Simulation summary

## Si2N2O (Cmc21), biaxial ε∥ = -1.6%, (001) plane
r2SCAN results
energy relative to the unstrained cell: 6.332 meV/atom
mean in-plane stress, positive in tension: -5.244 GPa

## Ba3ZrTi2O9 (P4/mmm), +0.5% biaxial strain in the (001) plane
rigid-ion Morse (force field) results
energy relative to the unstrained cell: 0.614 meV/atom
mean in-plane stress, positive in tension: 1.445 GPa

## Li8PbO6 (R-3), biaxial ε∥ = -1%, (11-20) plane
PBEsol results
energy relative to the unstrained cell: 1.227 meV/atom
mean in-plane stress, positive in tension: -1.704 GPa

## Y4Pd4AlBi (P4/m), [100] axis strained uniaxially by -1.5%
MACE-MPA-0 (machine-learned potential) results
energy relative to the unstrained cell: 0.815 meV/atom
uniaxial stress, positive in tension: -0.753 GPa

## InGa2As3 (Cm), shear strain of +4.5% between the [100] and [010] directions
PET-OMAD-S (machine-learned potential) results
energy relative to the unstrained cell: 4.281 meV/atom
shear stress: 1.246 GPa

## Ti6GaBSb (P-6), [0001] axis strained uniaxially by -0.5%
MACE-MPA-0 (machine-learned potential) results
energy relative to the unstrained cell: 0.120 meV/atom
uniaxial stress, positive in tension: -0.501 GPa

## graphite (C) (P63/mmc), biaxial ε∥ = +3%, (0001) plane
GFN1-xTB (tight binding) results
energy relative to the unstrained cell: 66.05 meV/atom
mean in-plane stress, positive in tension: 38.66 GPa

## γ-brass Ag5Zn8, [111] axis strained uniaxially by -1.5%
CHGNet 0.3.0 (machine-learned potential) results
energy relative to the unstrained cell: 0.536 meV/atom
uniaxial stress, positive in tension: -0.728 GPa

## Cu2O (Pn-3m), -3% uniaxial strain along [111]
PBEsol results
energy relative to the unstrained cell: 0.617 meV/atom
uniaxial stress, positive in tension: -0.526 GPa

## Ni, biaxial ε∥ = -0.75%, (111) plane
MACE-MPA-0 (machine-learned potential) results
energy relative to the unstrained cell: 1.752 meV/atom
mean in-plane stress, positive in tension: -3.486 GPa

## Hf2TiS3Se3, 2D form, biaxial strain ε∥ = +3%
PET-OMat-S+D3(BJ) (machine-learned potential) results
energy relative to the unstrained cell: 17.15 meV/atom
mean in-plane stress, positive in tension: 2.339 N/m

## In2NP (P3m1), shear strain of +1.5% between the [1-100] and [0001] directions
PBE results
energy relative to the unstrained cell: 0.405 meV/atom
shear stress: 0.416 GPa

## NbWS4, 2D form, biaxial strain ε∥ = +1.2%
PET-MAD-S 1.6 (machine-learned potential) results
energy relative to the unstrained cell: 3.965 meV/atom
mean in-plane stress, positive in tension: 1.681 N/m

## SnSi3Ge4 (P-4m2), +1.6% uniaxial strain along [001]
PBE results
energy relative to the unstrained cell: 1.731 meV/atom
uniaxial stress, positive in tension: 1.479 GPa

## Cu2CdSnO4 (C2/m), +1.5% biaxial strain in the (001) plane
PBE results
energy relative to the unstrained cell: 3.789 meV/atom
mean in-plane stress, positive in tension: 3.049 GPa

## Ag2PbO2 (C2/c), +3% biaxial strain in the (001) plane
PBE results
energy relative to the unstrained cell: 3.663 meV/atom
mean in-plane stress, positive in tension: 1.175 GPa

## delafossite ScCuO2 (R-3m), -1.2% uniaxial strain along [0001]
PET-OMAD-S (machine-learned potential) results
energy relative to the unstrained cell: 1.724 meV/atom
uniaxial stress, positive in tension: -3.681 GPa

## AgIn5S8 (F-43m), biaxial ε∥ = +1%, (001) plane
SevenNet-0 (machine-learned potential) results
energy relative to the unstrained cell: 0.447 meV/atom
mean in-plane stress, positive in tension: 0.303 GPa

## SrHgPBr (Pmm2), +1% uniaxial strain along [010]
PBE+D3(BJ) results
energy relative to the unstrained cell: 0.441 meV/atom
uniaxial stress, positive in tension: 0.490 GPa

## Sn5Ge (F222), biaxial ε∥ = -3%, (001) plane
GFN1-xTB (tight binding) results
energy relative to the unstrained cell: 22.11 meV/atom
mean in-plane stress, positive in tension: -5.577 GPa

## MgZnPI (P3m1), biaxial ε∥ = +1.6%, (0001) plane
PBE results
energy relative to the unstrained cell: 4.054 meV/atom
mean in-plane stress, positive in tension: 1.318 GPa

## V2O5, 2D form, +3% uniaxial strain along the shortest lattice vector, other dimensions fixed
PBE results
energy relative to the unstrained cell: 6.881 meV/atom
uniaxial stress, positive in tension: 2.542 N/m

## GeSi9 (Imm2), shear strain of +6.75% between the [100] and [001] directions
Tersoff (force field) results
energy relative to the unstrained cell: 19.87 meV/atom
shear stress: 4.626 GPa

## Ga3AlO6 (Cm), [100] axis strained uniaxially by +2.4%
GFN1-xTB (tight binding) results
energy relative to the unstrained cell: 2.163 meV/atom
uniaxial stress, positive in tension: 2.563 GPa

## 2H-SiC (P63mc), [0001] axis strained uniaxially by +0.5%
Vashishta (force field) results
energy relative to the unstrained cell: 0.235 meV/atom
uniaxial stress, positive in tension: 1.493 GPa

## InAl3N4 (Cm), +0.5% uniaxial strain along [001]
PET-OMAD-S (machine-learned potential) results
energy relative to the unstrained cell: 0.230 meV/atom
uniaxial stress, positive in tension: 1.242 GPa

## ScTe (P63/mmc), [0001] axis strained uniaxially by +3%
SCAN results
energy relative to the unstrained cell: 3.651 meV/atom
uniaxial stress, positive in tension: 1.578 GPa

## tetragonal perovskite PbTiO3, biaxial ε∥ = -1%, (110) plane
PBE results
energy relative to the unstrained cell: 1.610 meV/atom
mean in-plane stress, positive in tension: -1.675 GPa

## δ-TiH2 (Fm-3m), -2.4% uniaxial strain along [111]
PET-MAD-S 1.6 (machine-learned potential) results
energy relative to the unstrained cell: 1.278 meV/atom
uniaxial stress, positive in tension: -2.284 GPa

## InScO3 (P3m1), biaxial ε∥ = +2.4%, (11-20) plane
MACE-MPA-0 (machine-learned potential) results
energy relative to the unstrained cell: 7.926 meV/atom
mean in-plane stress, positive in tension: 4.237 GPa

## α-quartz SiO2, (0001)-plane biaxial strain: +3%, cell clamped out of plane
Tersoff (force field) results
energy relative to the unstrained cell: 12.54 meV/atom
mean in-plane stress, positive in tension: 4.766 GPa

## In4AlAs5 (I-4m2), [100] axis strained uniaxially by -1.6%
PBEsol results
energy relative to the unstrained cell: 1.760 meV/atom
uniaxial stress, positive in tension: -1.262 GPa